At the ωB97M-V//ωB97X-D3(BJ) level, gaseous mmp⁻ (anion of: 1-methoxy-2-methyl-2-propoxyl radical) shows a spin multiplicity of the ground state of 1.

According to DFT-r2SCAN, an In atom (bonded to 5 O; to 6 O without the defect; 2.73 Å from the defect) at an O vacancy (charge +2; the missing O was bonded to 2 In and 1 Ga; nearest metals Ga at 1.7 Å, In at 2.5 Å, In at 2.7 Å, Zn at 3.1 Å and In at 3.4 Å) in amorphous InGaZnO4 of low density (4.75 g/cm³) (remark: such values missed their lab check, which had only other elements; a learned potential made the glass) has a ¹¹⁵In C_Q of 294 MHz and an asymmetry parameter η of the electric field gradient tensor of 0.72.